Calculations on Sr2SmNbO6 (P21/c) (pair: Sm Sr) with a learned potential yield a lowest two-atom swap energy from a machine-learned potential (MLIP-relaxed cells, no DFT relaxation) of 0.90 eV and an energy above the parent crystal of the most favorable other chemical ordering, from a machine-learning interatomic potential in cells optimized by it and not by DFT (smallest cells, or any if clearly below the parent) of 38 meV atom⁻¹. Calculations on ZnInGaO4 (R3m) (pair: Ga Zn) with a learned potential yield a lowest two-atom swap energy from a machine-learned potential (MLIP-relaxed cells, no DFT relaxation) of -0.20 eV and an energy above the parent crystal of the most favorable other chemical ordering, from a machine-learning interatomic potential in cells optimized by it and not by DFT (smallest cells, or any if clearly below the parent) of -17 meV atom⁻¹. Calculations on VSmO₄ (I4₁/amd) (pair: Sm V) with a learned potential yield a lowest two-atom swap energy from a machine-learned potential (MLIP-relaxed cells, no DFT relaxation) of 5.97 eV. With a learned potential, we obtain for Ti8C3N2 (C2/m) (pair: C N) a lowest two-atom swap energy from a machine-learned potential (MLIP-relaxed cells, no DFT relaxation) of 0.01 eV and an energy above the parent crystal of the most favorable other chemical ordering, from a machine-learning interatomic potential in cells optimized by it and not by DFT (smallest cells, or any if clearly below the parent) of -5 meV atom⁻¹. Calculations on Zn₅AgCu₄ (P4/mmm) (pair: Ag Cu) with a learned potential yield a lowest two-atom swap energy from a machine-learned potential (MLIP-relaxed cells, no DFT relaxation) of 0.26 eV and an energy above the parent crystal of the most favorable other chemical ordering, from a machine-learning interatomic potential in cells optimized by it and not by DFT (smallest cells, or any if clearly below the parent) of 5 meV atom⁻¹. Calculations on FeMn₃ (Pmmm) with a learned potential yield a lowest two-atom swap energy from a machine-learned potential (MLIP-relaxed cells, no DFT relaxation) of 0.04 eV and an energy above the parent crystal of the most favorable other chemical ordering, from a machine-learning interatomic potential in cells optimized by it and not by DFT (smallest cells, or any if clearly below the parent) of -8 meV atom⁻¹. Calculations on MoVKO₆ (Pnma) (pair: Mo V) with a learned potential yield a lowest two-atom swap energy from a machine-learned potential (MLIP-relaxed cells, no DFT relaxation) of 0.07 eV and an energy above the parent crystal of the most favorable other chemical ordering, from a machine-learning interatomic potential in cells optimized by it and not by DFT (smallest cells, or any if clearly below the parent) of 7 meV atom⁻¹. With a learned potential, we obtain for In₂TeS₂ (I4₁md) (pair: S Te) a lowest two-atom swap energy from a machine-learned potential (MLIP-relaxed cells, no DFT relaxation) of 0.44 eV and an energy above the parent crystal of the most favorable other chemical ordering, from a machine-learning interatomic potential in cells optimized by it and not by DFT (smallest cells, or any if clearly below the parent) of 34 meV atom⁻¹. Calculations on Pd4Ag7Au (P-1) (pair: Ag Pd) with a learned potential yield a lowest two-atom swap energy from a machine-learned potential (MLIP-relaxed cells, no DFT relaxation) of -0.05 eV and an energy above the parent crystal of the most favorable other chemical ordering, from a machine-learning interatomic potential in cells optimized by it and not by DFT (smallest cells, or any if clearly below the parent) of -10 meV atom⁻¹. With a learned potential, we obtain for SnZnCu₂Te₂Se₂ (C2) (pair: Cu Zn) a lowest two-atom swap energy from a machine-learned potential (MLIP-relaxed cells, no DFT relaxation) of 0.22 eV and an energy above the parent crystal of the most favorable other chemical ordering, from a machine-learning interatomic potential in cells optimized by it and not by DFT (smallest cells, or any if clearly below the parent) of -3 meV atom⁻¹.